Calculated properties

At the PW6B95-D3(BJ)//ωB97X-D3(BJ) level, the gas-phase reaction Rh(Me-amd)(CO)₂ + SiH₂Cl₂ → RhH(Me-amd)(SiHCl₂)(CO)₂ (Me-amd: N,N'-dimethylacetamidinate) (remark: the same calculation in ωB97M-V missed its lab check on activation energies) shows an activation enthalpy at 298 K (from separated reactants, singlet path) of 33.9 kJ/mol.

According to HSE06 on r2SCAN geometries, an O atom (bonded to 1 In, 1 Ga and 1 Zn; 3.04 Å from the defect) at an O vacancy holding two H (charge +2; as one H on metal and a hydroxyl; the missing O was bonded to 1 In, 1 Ga and 1 Zn; nearest metals Zn at 1.9 Å, Ga at 2.1 Å, In at 2.9 Å, Ga at 3.3 Å and Ga at 3.3 Å) in amorphous phase of In-Ga-Zn-O with 1:2:1 cation stoichiometry (remark: such values missed their lab check; a learned potential made the glass) has a quadrupole coupling C_Q of ¹⁷O of 6.14 MHz.

According to binary-encounter-Bethe (BEB) theory on G0W0 levels//ωB97X-D3(BJ), gaseous CS2 (name: carbon disulfide) (remark: not checked against measurements) has a total electron-impact ionization cross section at 100 eV of 8.44 Å², a total electron-impact ionization cross section at 200 eV of 6.37 Å², a total electron-impact ionization cross section at 500 eV of 3.59 Å² and a total electron-impact ionization cross section at 1000 eV of 2.14 Å².

According to r2SCAN on r2SCAN+rVV10 geometries, the reaction Ge-Se + H2O → Ge-OH + H-Se of one molecule with one Ge-Se bond in amorphous GeSe₂ network (at one 2.39 Å bond picked as typical, with the attacked Ge bonded to 4 Se, and the leaving Se to 2 Ge at an angle of 78° to the bond) (remark: the same calculation in r2SCAN+rVV10 missed its lab check on reaction energies; a learned potential made the glass) has a reaction energy (from the free gas and the empty glass, negative if favourable) of 0.57 eV.